| Compound | Symmetry | Case | Method | Remark | Result |
|---|---|---|---|---|---|
| In-Ga-Zn oxide (amorphous, 2:3:1 metal atomic ratio) | - | O atom (bonded to 2 In and 1 Ga; 3.83 Å from the defect) at interstitial H (charge +1; as a hydroxyl; nearest metals Ga at 2.4 Å, Ga at 2.5 Å, Ga at 3.2 Å, Ga at 3.2 Å and In at 3.5 Å) | HSE06 on r2SCAN geometries | such values missed their lab check; a learned potential made the glass; includes a lasting rearrangement of the glass | electric quadrupole coupling constant C_Q of the O-17 nucleus 4.93 MHz |
| HfZrO4 | Pc | La on Zr's site next to a vacancy of O, on the O site with 1 Hf + 2 Zr neighbours at a mean 2.11 Å, net spin 0 μB at charge -1 and 1 μB at charge -2 | HSE06 hybrid DFT | one charge is never the lowest (negative U); such barriers missed their lab check, and real ones can be far lower | Eb,n (classical, CC diagram, q = -1 before capture) 0.05 eV; electron capture barrier from Marcus theory (initial charge state -1) 0.06 eV |
| amorphous In-Zn oxide (In:Zn = 1:5) | - | O atom (bonded to 2 In and 2 Zn; 2.75 Å from the defect) at an O vacancy holding one H (charge -1; as H on metal; the missing O was bonded to 1 In and 3 Zn; nearest metals Zn at 1.9 Å, Zn at 2.0 Å, Zn at 2.1 Å, In at 2.6 Å and Zn at 3.1 Å) | HSE06 on r2SCAN geometries | such values missed their lab check; a learned potential made the glass; metals trap two of the electrons, and in HSE06 such forms are almost never as stable as charge +1 | electric quadrupole coupling constant C_Q of the O-17 nucleus 2.04 MHz |
| hydroxylated monoclinic HfO2(-111), with 2.3 terminal OH and 2.3 bridging OH per nm² | - | Ru atom (in C8H10O2Ru; bonded to 6 C, and to O of the surface) of the adsorbed product of the step Ru(dmbd)(CO)3 → Ru(dmbd)(CO)2* + CO (dmbd = 2,3-dimethylbutadiene), coverage 0.76 per nm² | r2SCAN ΔSCF on r2SCAN+rVV10 geometries | its lab check passed, but had no case like this; its calibration, in a metal, may not carry over; the product may have lower forms; less sure for a transition metal in a compound | binding energy Eb of the ruthenium 3d5/2 level with respect to the vacuum level of the surface without adsorbates (calibrated to one measured line) 286.32 eV |